DFT results

At the DFT-r2SCAN level, hexagonal HoMnO$_{3}$ (P6$_{3}$cm) shows an E$_{form}$ of -3.08 eV/atom. At the DFT-r2SCAN level, rhombohedral CsSnCl$_{3}$ (R3m) shows an E$_{form}$ of -1.64 eV/atom. At the DFT-r2SCAN level, tetragonal ScCoRhGa$_{4}$ (P4/mmm) shows an E$_{form}$ of -0.55 eV/atom. According to r2SCAN+rVV10, trigonal LiGeI$_{3}$ (P3m1) has an E$_{form}$ of -0.68 eV/atom. According to DFT-r2SCAN, trigonal HfRuRh$_{2}$ (P3$_{1}$21) has an E$_{form}$ of -0.57 eV/atom. At the DFT-r2SCAN level, NaMgI3 (C2/m) shows an E$_{form}$ of -1.29 eV/atom. According to DFT-PBEsol, Sc2TiCo2 (I4/mmm) has an E$_{form}$ of -0.30 eV/atom. At the DFT-r2SCAN level, tetragonal Nb$_{2}$MoBe$_{2}$ (P4/mbm) shows an E$_{form}$ of -0.21 eV/atom. According to r2SCAN+rVV10, KAuI4 (I4/mcm) has an E$_{form}$ of -0.56 eV/atom. At the r2SCAN0 level, cubic LaAlF$_{6}$ (Fm$\bar{3}$m) shows an E$_{form}$ of -4.24 eV/atom. According to DFT-r2SCAN, BaFeNiAs2 (P4/nmm) has an E$_{form}$ of -0.71 eV/atom. At the r2SCAN+U level, monoclinic Mn$_{2}$OF$_{2}$ (C2/c) shows an E$_{form}$ of -2.50 eV/atom. At the DFT-r2SCAN level, orthorhombic Li$_{2}$Rh$_{3}$B$_{2}$ (Pbam) shows an E$_{form}$ of -0.53 eV/atom. At the r2SCAN+rVV10 level, monoclinic Mg$_{3}$SbAs (P2$_{1}$/m) shows an E$_{form}$ of -0.61 eV/atom. According to DFT-r2SCAN, orthorhombic BaNiN (Cmcm) has an E$_{form}$ of -0.56 eV/atom. According to DFT-r2SCAN, cubic Cs$_{2}$LiVO$_{4}$ (F$\bar{4}$3m) has an E$_{form}$ of -2.40 eV/atom.